Calculated properties

[r²SCAN+rVV10] KBr2Cl in Pnma: ΔH_f = -1.14 eV/atom
[r²SCAN+rVV10] C6CaLi2P in P3m1, trigonal: spectral width of the transparent region above the lowest plasmon frequency = 0.00 eV, energy width of the hyperbolic regime = 1.38 eV, chroma in the L*a*b* color space = 10, CIE 1976 lightness (L*) = 44, a* = 9, CIE 1976 colour parameter b* = -5
[r²SCAN+rVV10] CCa2N3Ni in P4/mbm, tetragonal: ΔH_f = -0.67 eV/atom
[r²SCAN+rVV10] CuSbBr in R-3m: magnetic moment per atom = 0.00 μB per atom